First-principles data

Q: What does TPSS give for Ta4WZrC6 in P3m1 (remark: doubtful: it includes the strain energy of another functional's geometry)?
A: The formation energy is -0.62 eV per atom.

Task: estimate the DFT (PBEsol) result for SmCuSn in P63mc.
Answer: formation energy -0.50 eV per atom

Task: estimate the r2SCAN meta-GGA result for Zr4GeAs7 in Pm.
Answer: formation energy -0.95 eV per atom

Task: estimate the DFT (PBE) result for TaMoC2 in Imm2 (remark: doubtful: it includes the strain energy of another functional's geometry).
Answer: formation energy -0.21 eV per atom

Task: estimate the r²SCAN+D3(BJ) result for Zn2AsI in R3m (remark: doubtful: it includes the strain energy of another functional's geometry).
Answer: formation energy -0.41 eV per atom

Q: What does PBE+D3 give for AuInCl4 in C2/m?
A: The formation energy is -0.76 eV per atom.

Q: What does DFT (PBEsol) give for MoCr3O8 in P2/m?
A: The formation energy is -2.03 eV per atom.

Q: What does PBE+U give for Na2Co3PdO6 in C2/m?
A: The formation energy is -1.30 eV per atom.

Task: estimate the SevenNet-0 (machine-learned potential) result for In5P2As2Sb in R3m.
Answer: formation energy -0.18 eV per atom

Task: estimate the DFT (PBEsol) result for BaAlGaO3Cl2 in P-62c.
Answer: formation energy -2.34 eV per atom

Task: estimate the DFT (PBEsol) result for Au4HfS4 in I-42m.
Answer: formation energy -0.26 eV per atom

Task: estimate the rev-vdW-DF2 result for ZnSnPb2O4 in I4mm.
Answer: formation energy -1.27 eV per atom

Q: What does DFT (PBEsol) give for CdVO3 in Cmcm (initial space group Cmcm)?
A: The formation energy is -1.89 eV per atom.

Q: What does PET-OMat-S (machine-learned potential) give for WMoN2 in Pmm2?
A: The formation energy is -0.31 eV per atom.

Task: estimate the SevenNet-0 (machine-learned potential) result for MnCoSn in P63/mmc.
Answer: formation energy -0.01 eV per atom

Q: What does DFT (PBE) give for GdYO3 in P3m1?
A: The formation energy is -3.49 eV per atom.